DFT results

BiCuP2Se6 (space group P-31c) by HSE → calculated layer band gap 1.96 eV